formula, symmetry, case, method, ⁴³Ca quadrupolar coupling constant CQ [MHz], N↑ − N↓ in the atom's Voronoi cell [electrons]
wurtzite AlN, P63mc, "Ca on Al's site next to interstitial H, charge +1, spin 1/2, about C1 symmetry, nucleus: Ca with 5 N at 2.17 to 2.86 Å, part of the defect, 2.24 Å from the atom with the most spin", DD-PBE0 on HSE06 geometries, -3.76, 0.049